* Hf₃P₄ScTi₄ (I4mm, no. 107): DFT-r2SCAN cell length a 5.175 Å, unit-cell edge length c 14.42 Å, D_calc 7.701 g/cc, mean nearest-neighbour distance 2.627 Å
* FGeLaN₂ (Cmcm, no. 63), uniaxial strain ε = -0.8% along [100]: DFT-HSE06 cell length a 3.680 Å, b 11.01 Å, unit-cell edge length c 7.760 Å, D_calc 5.462 g/cc, mean nearest-neighbour distance 2.035 Å, d_min(F–first shell) 2.571 Å
* PbSi₂Sn₃ (Imm2, no. 44), biaxial ε_∥ = +2.4%, (100) plane: DFT-r2SCAN cell length a 4.333 Å, b 4.537 Å, unit-cell edge length c 19.34 Å, D_calc 5.410 g/cc, mean nearest-neighbour distance 2.697 Å, d_min(Pb–first shell) 2.737 Å
* 1T-titanium diselenide, uniaxial strain ε = -2.4% along [11̄00]: r²SCAN+D3(BJ) cell length a 3.476 Å, unit-cell edge length c 6.078 Å, D_calc 5.297 g/cc, mean nearest-neighbour distance 2.525 Å, d_min(Ti–first shell) 2.525 Å, largest Ti–ligand distance in the first coordination shell 2.545 Å [observed: unstrained TiSe2 (CdI2 type (C6), P-3m1): a = 3.54, c = 5.99 Å; unstrained TiSe2 (hexagonal, P-3m1): density 5.26 g/cm³]
* Cl₄Cs₂F₂Ge (I4/mmm, no. 139), biaxial ε_∥ = +1%, (001) plane: DFT-r2SCAN cell length a 7.125 Å, unit-cell edge length c 10.21 Å, D_calc 3.320 g/cc, mean nearest-neighbour distance 2.426 Å, d_min(Ge–first shell) 1.798 Å, largest Ge–ligand distance in the first coordination shell 1.798 Å
* HSY (P6₃/mmc, no. 194), biaxial ε_∥ = -2%, (112̄0) plane: DFT-HSE06 cell length a 3.705 Å, unit-cell edge length c 7.242 Å, D_calc 4.636 g/cc, mean nearest-neighbour distance 2.350 Å, d_min(Y–first shell) 2.132 Å, largest Y–ligand distance in the first coordination shell 2.167 Å
* In2Ga2P3As (Cmm2): DFT-HSE06 cell length a 8.075 Å, b 8.100 Å, unit-cell edge length c 5.768 Å, D_calc 4.726 g/cc, mean nearest-neighbour distance 2.444 Å, avg. distance from Ga to its 4 NNs 2.418 Å
* CdHg₅Te₆ (P3m1, no. 156), uniaxial strain ε = +0.8% along [0001]: DFT-r2SCAN cell length a 4.637 Å, unit-cell edge length c 22.94 Å, D_calc 7.312 g/cc, mean nearest-neighbour distance 2.848 Å, d_min(Te–first shell) 2.843 Å, largest Te–ligand distance in the first coordination shell 2.858 Å
* F₆NbZn (P312, no. 149), biaxial ε_∥ = +1.6%, (0001) plane: DFT-r2SCAN cell length a 5.037 Å, unit-cell edge length c 4.737 Å, D_calc 4.343 g/cc, mean nearest-neighbour distance 1.992 Å, d_min(Nb–first shell) 1.987 Å, largest Nb–ligand distance in the first coordination shell 1.987 Å
* Ba₂P (I4/mmm, no. 139): DFT-r2SCAN cell length a 4.934 Å, unit-cell edge length c 17.67 Å, D_calc 4.718 g/cc, mean nearest-neighbour distance 3.286 Å, avg. distance from P to its 9 NNs 3.475 Å
* BaNO₂Ta (P4mm, no. 99): DFT-HSE06 cell length a 4.046 Å, unit-cell edge length c 4.328 Å, D_calc 8.535 g/cc, mean nearest-neighbour distance 2.118 Å
* Cu₃GaSc₂ (R3̄m, no. 166): DFT-r2SCAN cell length a 5.076 Å, unit-cell edge length c 12.31 Å, D_calc 6.354 g/cc, mean nearest-neighbour distance 2.664 Å
* AlGa₃N₄ (I4̄2m, no. 121), uniaxial strain ε = -1.5% along [001]: DFT-r2SCAN cell length a 4.496 Å, unit-cell edge length c 8.802 Å, D_calc 5.454 g/cc, mean nearest-neighbour distance 1.909 Å, d_min(Al–first shell) 1.884 Å, largest Al–ligand distance in the first coordination shell 1.884 Å
* S₄SeZn₅ (I4̄, no. 82): DFT-r2SCAN cell length a 8.606 Å, unit-cell edge length c 5.444 Å, D_calc 4.399 g/cc, mean nearest-neighbour distance 2.344 Å
* STe₃Zn₄ (R3m, no. 160): DFT-r2SCAN cell length a 4.206 Å, unit-cell edge length c 41.12 Å, D_calc 5.348 g/cc, mean nearest-neighbour distance 2.526 Å
* Ca2Si3GeO10 (P-1): DFT-r2SCAN cell length a 5.298 Å, b 5.351 Å, unit-cell edge length c 6.667 Å, D_calc 3.952 g/cc, mean nearest-neighbour distance 1.735 Å
* As₂F₂O₆Zr (P3̄m1, no. 164), P = 2 GPa: HSE06+D3 cell length a 5.700 Å, D_calc 4.089 g/cc, mean nearest-neighbour distance 1.697 Å, d_min(F–first shell) 1.706 Å, largest F–ligand distance in the first coordination shell 1.706 Å
* Ga2Al3As3Sb2 (Imm2), +1.5% biaxial strain in the (001) plane: DFT-HSE06 cell length a 4.217 Å, b 4.220 Å, unit-cell edge length c 28.95 Å, D_calc 4.440 g/cc, mean nearest-neighbour distance 2.545 Å, d_min(As–first shell) 2.500 Å
* hafnia (Pca2₁, no. 29): DFT-r2SCAN cell length a 5.222 Å, b 5.008 Å, unit-cell edge length c 5.036 Å, D_calc 10.61 g/cc, mean nearest-neighbour distance 2.052 Å, d_min(Hf–first shell) 2.025 Å [observed: HfO2 (tetragonal, P42/nmc): density 10.1 g/cm³]
* CNTi₄ (Cmmm, no. 65): DFT-r2SCAN cell length a 7.030 Å, b 7.032 Å, unit-cell edge length c 3.078 Å, D_calc 4.747 g/cc, mean nearest-neighbour distance 2.088 Å, avg. distance from Ti to its 3 NNs 2.095 Å
* Nb₂Ru₃Ti (P4/mmm, no. 123): DFT-r2SCAN cell length a 3.060 Å, unit-cell edge length c 9.801 Å, D_calc 9.715 g/cc, mean nearest-neighbour distance 2.694 Å, avg. distance from Ru to its 14 NNs 2.891 Å
* Ga₃MgZn₂ (Cmmm, no. 65): DFT-PBEsol cell length a 4.093 Å, b 12.12 Å, unit-cell edge length c 3.996 Å, D_calc 6.102 g/cc, mean nearest-neighbour distance 2.795 Å
* molybdenum mononitride (P6₃/mmc, no. 194), P = 4.5 GPa: DFT-r2SCAN cell length a 2.834 Å, unit-cell edge length c 11.35 Å, D_calc 9.250 g/cc, mean nearest-neighbour distance 2.148 Å, d_min(N–first shell) 2.130 Å, largest N–ligand distance in the first coordination shell 2.202 Å [observed: MoN (phase not stated) at ambient pressure: density 9180 kg/m³]
* W2S3Te (P3m1), -1% uniaxial strain along [11-20]: r²SCAN+D3(BJ) cell length a 3.247 Å, unit-cell edge length c 12.86 Å, D_calc 8.417 g/cc, mean nearest-neighbour distance 2.458 Å, d_min(S–first shell) 2.401 Å, largest S–ligand distance in the first coordination shell 2.427 Å